With HSE06, we obtain for DyRbTe2 (R-3m) (remark: 4f moments left out) a magnetization M of 0.00 μ_B/atom.
With HSE06, we obtain for CaO12Pt3Ti4 (Im-3) a magnetization M of 0.00 μ_B/atom.
Calculations on AlCrTa2O8 (Cmm2) with PBE0 yield a magnetization M of 0.00 μ_B/atom.
Calculations on LiCaZnSiC6 (P-3m1) with r2SCAN yield a magnetization M of 0.00 μ_B/atom.
Calculations on C9Sc3Zr7 (P1) with r2SCAN yield a magnetization M of 0.05 μ_B/atom.
With r2SCAN, we obtain for In4TeSe5 (P1) a magnetization M of 0.00 μ_B/atom.
Calculations on Al2CoLa (Cmcm) with PBEsol yield a magnetization M of 0.00 μ_B/atom.
Calculations on Al2C3Y2 (R-3m) with r2SCAN yield a magnetization M of 0.00 μ_B/atom.
With r2SCAN, we obtain for CaGa2Pd2 (P4/nmm) a magnetization M of 0.00 μ_B/atom.
Calculations on HoRh2P2 (P-3m1) with r2SCAN (remark: 4f moments left out) yield a magnetization M of 0.00 μ_B/atom.
Calculations on Ir3LaO6 (C2/m) with r2SCAN yield a magnetization M of 0.00 μ_B/atom.
With r2SCAN+rVV10, we obtain for C20CsHf25Sb10 (C2/m) a magnetization M of 0.00 μ_B/atom.
With r2SCAN+rVV10, we obtain for LaRhSe3 (Pnma) a magnetization M of 0.00 μ_B/atom.
Calculations on CsPt2Se3 (R-3m) with r2SCAN yield a magnetization M of 0.00 μ_B/atom.
Calculations on Hf3Li8N8Ti (P-1) with r2SCAN yield a magnetization M of 0.00 μ_B/atom.
With r2SCAN, we obtain for Cr (Im-3m) a magnetization M of 0.00 μ_B/atom.
With r2SCAN, we obtain for HgMo3PdTa (P2/m) a magnetization M of 0.00 μ_B/atom.
With r2SCAN, we obtain for AgCu2VTe4 (P-42m) a magnetization M of 0.00 μ_B/atom.
With r2SCAN, we obtain for Au2BaS4Sn (C222_1) a magnetization M of 0.00 μ_B/atom.
Calculations on Be8Se3S5 (P-4) with HSE06 yield a magnetization M of 0.00 μ_B/atom.
Calculations on HfO3Zn (R-3c) with HSE06 yield a magnetization M of 0.00 μ_B/atom.
With r2SCAN+rVV10, we obtain for ZnThN2 (R-3m) a magnetization M of 0.00 μ_B/atom.
With r2SCAN, we obtain for AuMnS2 (P6_3/mmc) a magnetization M of 1.00 μ_B/atom.
Calculations on CsSc12Hf8B4S18 (Pmm2) with PBEsol yield a magnetization M of 0.00 μ_B/atom.